{"formula": "Ru3CoNi2Al6", "sg": "I4/mmm", "case": "neutral Ni vacancy, 24-atom cell", "xc": "r2SCAN", "average outward movement of the atoms coordinating the defect site [Å]": -0.029, "maximum displacement of a host atom from its unrelaxed position [Å]": 0.035}
{"formula": "rhombohedral InScSe2", "sg": "#166", "case": "neutral selenium monovacancy, 28-atom supercell", "xc": "r2SCAN", "average outward movement of the atoms coordinating the defect site [Å]": 0.171, "maximum displacement of a host atom from its unrelaxed position [Å]": 0.628}